Calculated properties

LaIrSi3(100) slab [I4mm], 4.3 Å slab by DFT-PBE → mean distance to the closest neighbouring atom 2.542 Å, film thickness measured between the outermost atomic centers 2.389 Å, minimum nearest-neighbour distance 2.395 Å